DFT results

1. trigonal In₂Te₃ (P3̄m1, trigonal): r²SCAN+rVV10 G 13 GPa, Young's modulus of elasticity 35 GPa
2. PrO(NO3) (Pcca): r²SCAN+D4 G 35 GPa, Young's modulus of elasticity 87 GPa